When substitutional nitrogen (N_O) near the interface in an amorphous Al₂O₃-on-InGa₃Zn₂O₈ stack, both layers amorphous (distance from interface 1 into the amorphous InGa₃Zn₂O₈: 0.2 Å) is calculated with HISS (remark: one site in one model; the glass itself may hold the carrier; the same calculation in HSE06 missed its lab check), the trap energy E_T − E_V for the 0/-1 transition, with respect to the a-InGa₃Zn₂O₈ valence band is 3.19 eV. We ran r2SCAN on interstitial oxygen near the interface between amorphous HfO₂ and the underlying amorphous InGa₃Zn₂O₈ (2.5 Å inside amorphous HfO₂ from interface 1, 2×Hf + 1×O bonding in charge state +2, 3×Hf + 1×Zn in charge state -2) (remark: one site in one model; a metastable level in HSE06; the defect moves or rebonds away from this site; the same calculation in HSE06 missed its lab check) and found that its trap energy E_T − E_V for the 0/-1 transition, with respect to the a-InGa₃Zn₂O₈ valence band is 1.70 eV.